First-principles data

* amorphous La2Si2O7, reaction La-O + H2 → La-H + H-O of one molecule with one La-O bond, at one 2.64 Å bond picked as typical, with the attacked La bonded to 8 O, and the leaving O to 1 Si and 3 La at angles of 94°, 98° and 113° to the bond, before the molecule comes: r2SCAN+rVV10 (remark: a learned potential made the glass) Bader charge of the attacked La 2.22 e, Bader charge of the leaving O -1.56 e